- calcium ferrate(IV) in Pm$\bar{3}$m, at the lattice parameters of BaFeO$_{3}$: rVV10+U lowest zone-centre optic mode frequency (negative when imaginary) -120.6 1/cm
- B19 MoPt: DFT-r2SCAN lowest zone-centre optic mode frequency (negative when imaginary) 95.80 1/cm
- CaZrBi$_{2}$ in R$\bar{3}$m, +2.4% strain along [1$\bar{1}$00], no Poisson relaxation: DFT-PBEsol lowest zone-centre optic mode frequency (negative when imaginary) 83.08 1/cm
- Sc$_{2}$SbSe in P$\bar{6}$m2: DFT-PBEsol lowest zone-centre optic mode frequency (negative when imaginary) 134.1 1/cm, phonon contribution to the basal-plane electrical resistivity at 300 K 26.90 μΩ cm, phonon-limited resistivity along the c axis at 300 K 32.27 μΩ cm, electron-phonon coupling constant λ 0.226, mean free path of electrons at 300 K 7.599 nm
- ZrPtSe2Te2 in P3m1, +1.5% uniaxial strain along [11-20], other dimensions held: rVV10 lowest zone-centre optic mode frequency (negative when imaginary) 25.56 1/cm
- Sr$_{2}$ScTaO$_{6}$ in R$\bar{3}$: DFT-PBEsol lowest zone-centre optic mode frequency (negative when imaginary) -37.26 1/cm, one-third of the trace of the high-frequency dielectric tensor 4.723, directionally averaged long-wavelength refractive index 2.173, extraordinary minus ordinary refractive index -0.022
- In$_{4}$N$_{2}$AsSb in Pmm2: DFT-HSE06 lowest zone-centre optic mode frequency (negative when imaginary) 48.90 1/cm
- Ti4PdHg in P4/mmm: DFT-PBEsol lowest zone-centre optic mode frequency (negative when imaginary) 80.15 1/cm
- BeZn$_{2}$S$_{3}$ in Imm2, at 6 GPa: r2SCAN+D3(BJ)-ATM lowest zone-centre optic mode frequency (negative when imaginary) 89.88 1/cm, one-third of the trace of the high-frequency dielectric tensor 5.373, directionally averaged long-wavelength refractive index 2.318
- ordered Zr$_{0.5}$Ti$_{0.5}$Te$_{2}$ in P2/m, at 1.5 GPa: r2SCAN+D3(BJ) lowest zone-centre optic mode frequency (negative when imaginary) 80.44 1/cm
- TaIr$_{2}$Cu in I4/mmm, -1.6% (001) biaxial strain: DFT-HSE06 lowest zone-centre optic mode frequency (negative when imaginary) 133.1 1/cm
- In6As5N in P31m: BEEF-vdW lowest zone-centre optic mode frequency (negative when imaginary) 43.70 1/cm
- KIrS$_{2}$ in P$\bar{3}$m1: SevenNet-l3i5 (machine-learned potential) lowest zone-centre optic mode frequency (negative when imaginary) 82.27 1/cm
- Ba2O2Te in C2/m: MACE-MPA-0 (machine-learned potential) lowest zone-centre optic mode frequency (negative when imaginary) 64.12 1/cm
- NbAg$_{4}$ in I4/m, (001) biaxial strain, ε$_{∥}$ = -3%, ε$_{⊥}$ = 0: PET-OMAD-S (machine-learned potential) lowest zone-centre optic mode frequency (negative when imaginary) 138.2 1/cm
- CaIrRhO6 in P312, on the lattice of BaIrRhO6: DFT-HSE06 (remark: doubtful) lowest zone-centre optic mode frequency (negative when imaginary) -1562 1/cm